DFT results

AsNa2SbSe4 (P-1)
functional: r²SCAN+rVV10
density: 4.39 g/cm³
energy above competing phases: 15 meV/atom
cohesive energy: 3.05 eV/atom

yttrium oxyselenide (P-3m1)
functional: r²SCAN+rVV10
density: 5.59 g/cm³
energy above competing phases: -96 meV/atom
cohesive energy: 6.89 eV/atom

GaHNi3 (Pm-3m)
functional: DFT (r2SCAN)
density: 8.88 g/cm³
energy above competing phases: -32 meV/atom
cohesive energy: 4.12 eV/atom
states at Fermi level: 0.26 per eV per atom

Ge2Te3 (R-3m)
functional: DFT (PBEsol)
density: 6.70 g/cm³
energy above competing phases: 34 meV/atom
states at Fermi level: 0.54 per eV per atom

Pt8Si3B (Cm)
functional: DFT (r2SCAN)
density: 15.38 g/cm³
energy above competing phases: 10 meV/atom
cohesive energy: 6.11 eV/atom
states at Fermi level: 0.28 per eV per atom

TiNiCu3 (Cm)
functional: DFT (r2SCAN)
density: 8.23 g/cm³
cohesive energy: 4.38 eV/atom
states at Fermi level: 0.378 per eV per atom

ZnInGa2 (P42/mnm)
functional: DFT (r2SCAN)
density: 6.18 g/cm³
cohesive energy: 2.23 eV/atom
states at Fermi level: 0.267 per eV per atom

marcasite-type ruthenium diphosphide (Pnnm)
functional: DFT (r2SCAN)
density: 6.19 g/cm³
energy above competing phases: -76 meV/atom
cohesive energy: 5.05 eV/atom
experiment: density = 6.256 g/cm³ (loellingite, 298 K)

O7Te2W (Pmn21)
functional: r²SCAN+D4
density: 5.82 g/cm³
energy above competing phases: 65 meV/atom

maricite-type sodium iron phosphate
functional: r²SCAN+U
density: 3.72 g/cm³
energy above competing phases: -38 meV/atom
experiment: density = 3.66 g/cm³ (maricite)

AlB4Co (Cmmm)
functional: DFT (r2SCAN)
density: 4.41 g/cm³
energy above competing phases: 214 meV/atom
cohesive energy: 5.46 eV/atom
states at Fermi level: 0.28 per eV per atom

As2O2Se (P1)
functional: r²SCAN+rVV10
density: 4.32 g/cm³
energy above competing phases: 17 meV/atom
cohesive energy: 3.80 eV/atom

Ni2Be2Si (P3m1)
functional: DFT (r2SCAN)
density: 5.17 g/cm³
energy above competing phases: 66 meV/atom
cohesive energy: 4.69 eV/atom
states at Fermi level: 0.33 per eV per atom

Al9Mn6Si (P4/mmm)
functional: DFT (r2SCAN)
density: 4.50 g/cm³
cohesive energy: 3.77 eV/atom
states at Fermi level: 0.331 per eV per atom

KTP-type AsO5TiTl
functional: DFT (r2SCAN)
density: 5.69 g/cm³
energy above competing phases: -38 meV/atom
cohesive energy: 5.02 eV/atom

Pa2Ru4SnZn (P4/mmm)
functional: DFT (r2SCAN)
density: 12.30 g/cm³
energy above competing phases: 115 meV/atom
cohesive energy: 5.74 eV/atom
states at Fermi level: 0.358 per eV per atom

In16O17 (I-4m2)
functional: DFT (r2SCAN)
density: 6.07 g/cm³
energy above competing phases: 54 meV/atom
cohesive energy: 4.17 eV/atom

Ge2MgMnNi4 (Fd-3m)
functional: DFT (r2SCAN)
density: 7.80 g/cm³
energy above competing phases: 76 meV/atom
cohesive energy: 4.17 eV/atom
states at Fermi level: 0.49 per eV per atom

Cs6PdH2 (P-3m1)
functional: r²SCAN+rVV10
density: 2.54 g/cm³
energy above competing phases: 29 meV/atom
cohesive energy: 1.68 eV/atom
states at Fermi level: 0.62 per eV per atom

Ba4O3 (R-3m)
functional: optB86b-vdW
density: 5.54 g/cm³
energy above competing phases: 46 meV/atom
states at Fermi level: 0.42 per eV per atom

Bi2CaSn (I-42d)
functional: r²SCAN+rVV10
density: 6.21 g/cm³
cohesive energy: 2.90 eV/atom
states at Fermi level: 0.003 per eV per atom

AgAlBe3O5 (P-3m1)
functional: DFT (r2SCAN)
density: 4.75 g/cm³
energy above competing phases: 23 meV/atom
cohesive energy: 5.84 eV/atom

GeHg2Te4 (I-4)
functional: r²SCAN+rVV10
density: 7.17 g/cm³
energy above competing phases: -17 meV/atom
cohesive energy: 2.35 eV/atom

InNaS4Y2 (R-3m)
functional: DFT (r2SCAN)
density: 3.81 g/cm³
energy above competing phases: 29 meV/atom
cohesive energy: 4.83 eV/atom

IInPbSe (R3m)
functional: r²SCAN+rVV10
density: 6.43 g/cm³
energy above competing phases: 57 meV/atom
cohesive energy: 3.01 eV/atom

Cs2(NO3)Cl (Pnma)
functional: r²SCAN+rVV10
density: 3.66 g/cm³
energy above competing phases: 28 meV/atom
cohesive energy: 3.77 eV/atom

RuOs3Si4 (Im-3m)
functional: DFT (r2SCAN)
density: 12.94 g/cm³
energy above competing phases: 28 meV/atom
cohesive energy: 6.59 eV/atom
states at Fermi level: 0.13 per eV per atom

Be3Co2FeSi2 (P4/mmm)
functional: DFT (r2SCAN)
density: 5.70 g/cm³
cohesive energy: 4.59 eV/atom
states at Fermi level: 0.232 per eV per atom

Dy6WO12 (R-3)
functional: DFT (r2SCAN)
density: 8.78 g/cm³

V3P2S (P63/mmc)
functional: DFT (r2SCAN)
density: 4.81 g/cm³
energy above competing phases: 64 meV/atom
cohesive energy: 4.94 eV/atom
states at Fermi level: 0.37 per eV per atom

Ge3Mo5 (I4/mcm)
functional: DFT (r2SCAN)
density: 9.64 g/cm³
energy above competing phases: 47 meV/atom
cohesive energy: 5.08 eV/atom
states at Fermi level: 0.53 per eV per atom

Ge2NiO7Si (P21)
functional: r²SCAN+U
density: 4.89 g/cm³